GGA-PBEsol gives Föppl-structure LiO (under biaxial strain of -3% in the (11$\bar{2}$0) plane) a strain perpendicular to the (11$\bar{2}$0) plane of 1.369 %.
GGA-PBEsol predicts that AlB2-type B$_{2}$Nb (under biaxial strain of -1% in the (11$\bar{2}$0) plane) has a strain perpendicular to the (11$\bar{2}$0) plane of 0.515 %.
GGA-PBEsol predicts that hexagonal Ga$_{2}$Y (space group P6/mmm, No. 191) (under biaxial strain of -0.75% in the (11$\bar{2}$0) plane) has a strain perpendicular to the (11$\bar{2}$0) plane of 0.399 %.